Simulation summary

We ran vdW-DF-cx on Hf3RhAu2Al3 (P-62m, hexagonal) and found that its near-Fermi-level density of states (DOS, window half-width ≈ 0.2 eV) is 0.500 states/eV per atom.